Simulation summary

Crystal & Space group & Case & Theory & Remark & Result \\
\hline
amorphous SiO$_{2}$ with 1.4 free OH per nm² & - & ligand transfer O* + SiF4 → O-SiF3* + F*, which hands F to a top Si atom (originally bonded to 4 O), 1.45 nm^2 surface supercell & transition-state theory on HSE06-D3(BJ)//r2SCAN+rVV10 & not checked against measurements; one patch of a glass that a learned potential made; the site is in a strained three-membered ring; the surface is metastable, as it has a lower form & log10 of the reaction rate per free site (s⁻¹) from the gas at 1 Torr and 150 °C -6.3; log10 of the reaction rate per free site (s⁻¹) from the gas at 1 Torr and 250 °C -4.9; log10 of the reaction rate per free site (s⁻¹) from the gas at 1 Torr and 350 °C -3.9; log10 k$_{ads}$→TS (s⁻¹) at 150 °C, adsorbed state as reactant 0.0; log10 k$_{ads}$→TS (s⁻¹) at 250 °C, adsorbed state as reactant 2.2; log10 k$_{ads}$→TS (s⁻¹) at 350 °C, adsorbed state as reactant 3.7 \\
monoclinic HfO2 & P21/c & F on O's site next to Sn on Hf's site, charge 0, spin 1/2, on the O site with 3 Hf at a mean 2.08 Å, about C1 symmetry, nucleus: O with 2 Hf at 2.01 to 2.10 Å and 1 Sn at 2.05 Å, 2.05 Å from the atom with the most spin & DD-PBE0 on HSE06 geometries & this charge is never the stable one & isotropic hyperfine interaction with the oxygen-17 nucleus -71.1 MHz; anisotropic ¹⁷O hyperfine coupling constant b (A∥ = a + 2b) -11.5 MHz; ¹⁷O C$_{Q}$ -2.27 MHz; site spin magnetisation (Voronoi-cell integration) 0.074 electrons \\